DFT results

DFT (r2SCAN) gives WC-type MoN [P-6m2] (remark: without LO-TO splitting) a highest Γ-point phonon frequency of 499 cm^-1.
DFT (r2SCAN) predicts that Ba7Cl2F12 [P-6] has a formation energy from the elements of -4.03 eV per atom.
DFT (r2SCAN) predicts that ilmenite CdTiO3 [R-3] has a pressure dependence ∂νi/∂P of the highest-frequency vibration of 4.2 cm-1/GPa, a −d ln ω_max/d ln V of 1.01, a minimum phonon Gruneisen parameter with a low-frequency cutoff of 50 cm-1 of 0.91 and a K of 167 GPa. In the lab, CdTiO3 (perovskite, Pnma) shows a bulk modulus of 212 GPa (adiabatic aggregate value).
DFT (r2SCAN) predicts that SrAu2O4 [I41/a] has a phonon cut-off frequency ν_max of 674 cm^-1, a maximum ωLO(Γ) of 674 cm^-1, a mean vibrational frequency of 325 cm^-1, a Debye temperature from the mean phonon frequency of 624 K, a largest frequency gap in the phonon band structure of 90 cm^-1 and a phonon zero-point energy EZP of 60.5 meV per atom.
r2SCAN with spin–orbit coupling gives hole carriers in tetragonal CaAu₂F₁₂ [P-4m2] a Seebeck coefficient S at T = 300 K and doping concentration 1e+18 cm⁻³ of 701 uV/K, a Seebeck coefficient S at T = 300 K and doping concentration 1e+19 cm⁻³ of 504 uV/K, a Seebeck coefficient S at T = 300 K and doping concentration 1e+20 cm⁻³ of 309 uV/K and a Seebeck coefficient S at T = 300 K and doping concentration 1e+21 cm⁻³ of 139 uV/K.
r2SCAN with spin–orbit coupling predicts that holes in NaSmS2 [R-3m] has a Seebeck coefficient S at T = 600 K and doping concentration 1e+18 cm⁻³ of 730 uV/K, a Seebeck coefficient S at T = 600 K and doping concentration 1e+19 cm⁻³ of 532 uV/K, a Seebeck coefficient S at T = 600 K and doping concentration 1e+20 cm⁻³ of 336 uV/K and a Seebeck coefficient S at T = 600 K and doping concentration 1e+21 cm⁻³ of 158 uV/K.
r2SCAN+rVV10 predicts that Cu2Ga2Te3S [C2] (at 300 K) has a third-order force as a percentage of the second-order force for classical thermal displacements of 21, a percentage share of four-phonon interactions in the scattering of heat-conducting phonons of 14 and a percent of lattice heat conduction due to interband phonon tunneling of 1.
r2SCAN with spin–orbit coupling predicts that hole carriers in monoclinic BaTe₃O₈ [C2/c] has a Seebeck coefficient S at T = 300 K and doping concentration 1e+18 cm⁻³ of 673 uV/K, a Seebeck coefficient S at T = 300 K and doping concentration 1e+19 cm⁻³ of 475 uV/K, a Seebeck coefficient S at T = 300 K and doping concentration 1e+20 cm⁻³ of 281 uV/K and a Seebeck coefficient S at T = 300 K and doping concentration 1e+21 cm⁻³ of 108 uV/K.